Formula  Symmetry  Case  Method  Remark  Result
orthorhombic MgCuAl  Imma  -  EAM (force field)  -  Hill-averaged shear modulus G$_H$ 25.19 GPa; Hill-averaged Young's modulus 68.72 GPa; Hill-averaged Poisson ratio 0.364; polycrystalline longitudinal elastic wave velocity v$_l$ 5.573 km s⁻¹; transverse acoustic velocity v$_T$ in polycrystalline form 2.579 km s⁻¹; θ$_D$^el 337.8 K
trigonal ZnGa$_2$SnO$_6$  P-3m1  -  r²SCAN+D3(BJ)  -  softest optical mode frequency at q = 0 (negative if unstable) 51.66 cm-1; lattice thermal conductivity (κ$_{xx}$ + κ$_{yy}$ + κ$_{zz}$)/3 at 300 K 13.32 W m⁻¹ K⁻¹; κ$_{lat}$ ⊥ c at 300 K 18.63 W m⁻¹ K⁻¹; average lattice thermal conductivity of the isotopically pure crystal at 300 K 13.69 W m⁻¹ K⁻¹
SrYIn4  I-4m2  -  r2SCAN  without LO-TO splitting  highest phonon wavenumber at q = 0 (without LO–TO splitting) 201 cm-1
SnGeIn2S5  R3m  -  LDA  doubtful: it includes the strain energy of another functional's geometry  ΔH$_f$ -0.49 eV per atom
tetragonal TaRhCu$_2$  I4/mmm  -  vdW-DF  -  cell volume per atom 14.6 Å³ per atom
CaHfNbIr2  I-4m2  -  LDA (VWN)  -  theoretical electronic band gap 0.00 eV
orthorhombic Cs$_2$Sn$_2$Cl$_5$I  Amm2  under biaxial strain of +2% in the (001) plane  mBEEF  -  cell volume per atom 39.4 Å³ per atom
monoclinic Al$_3$InPAsSb$_2$  Cm  -  MS2  doubtful: it includes the strain energy of another functional's geometry  mixing energy relative to In$_4$PAsSb$_2$ and Al$_4$PAsSb$_2$ in the I-42m structure 2.082 meV atom⁻¹
orthorhombic Ca$_3$BrCl$_5$  Amm2  -  PBEsol  -  B$_0$ 34 GPa
tetragonal In$_2$AlGaS$_4$  I-42m  -  rSCAN  -  theoretical electronic band gap 0.16 eV
rhombohedral InGa$_4$As$_2$Sb$_3$  R3m  +1.5% axial strain in the [0001] direction  r2SCAN  without LO-TO splitting  highest phonon wavenumber at q = 0 (without LO–TO splitting) 249 cm-1
BaAu2Te2  P-3m1  -  optPBE-vdW  -  ΔH$_f$ -0.73 eV per atom
Hg2Ge2N3As  C2  -  PET-OMat-S (machine-learned potential)  -  softest optical mode frequency at q = 0 (negative if unstable) 42.46 cm-1
tetragonal LaNiRuSi$_2$  I-4m2  -  HSE06  -  theoretical electronic band gap 0.00 eV
monoclinic B$_4$N$_3$P  Cm  -  vdW-DF2  -  cell volume per atom 7.6 Å³ per atom
rhombohedral Au$_3$VSSe$_3$  R3m  -  r2SCAN  -  softest optical mode frequency at q = 0 (negative if unstable) 24.83 cm-1